First-principles data

Formula, Case, Theory, Remark, Computed pre-reaction bandgap of the thin slab with surface states [eV]
"trimethylsilylated amorphous SiO2 (2.1 OSi(CH3)3 nm⁻², 2.1 OH nm⁻²)", "etch step (*O)3Si(OSi(CH3)3) + HF(g) + H2O(g) → (*O)3SiF + H2O(g) + Si(CH3)3(OH)(g) (HF replacing OSi(CH3)3, with H2O as the proton's relay), at the Si atom initially coordinated to four O atoms at 1.59, 1.61, 1.65 and 1.65 Å, breaking the 1.59 Å bond, 1.45 nm² supercell", r2SCAN+rVV10, one patch of a glass that a learned potential made; one site of one small amorphous model, 5.60